monoclinic Sc2AgAl2 intermetallic (C2/m)
functional: r2SCAN
energy width ΔE of the hyperbolic window: 0.00 eV
average interband dielectric loss factor ε″ over the 800–2500 nm band: 40